Calculated properties

According to RPBE at r2SCAN's lattice, C on Si's site next to Zn on Si's site in diamond cubic Si (Fd-3m) (charge 0, C3v symmetry) (remark: another spin is lower in r2SCAN) has a mean C–Si distance over 3 neighbors of the defect C atom in a 64-site cell with one k-point of 1.953 Å.